Computed values

Crystal & Symmetry & Case & Method & Slab ionization potential [eV] & Mean tensile surface stress (τ11 + τ22)/2 [N/m] \\
\hline
tetragonal MnCeAsO & P4/nmm, #129 & (101) facet, top layer Ce, then MnO & r²SCAN & 2.13 & 0.2 \\
hexagonal InFeLa₃S₇ & P6₃, #173 & (101̄0) facet, top layer S, then S and La & r²SCAN & 4.86 & 1.3 \\